First-principles data

Cu at the Σ5 symmetric tilt grain boundary on the (310) plane with [001] tilt axis in fcc Ir (replacing iridium 1.8 Å from the grain-boundary plane, one solute atom for every 0.94 nm²) was studied in r²SCAN (remark: this method missed its lab check), where its segregation energy relative to a substitutional site in bulk Ir (negative = favorable segregation) equals -0.15 eV.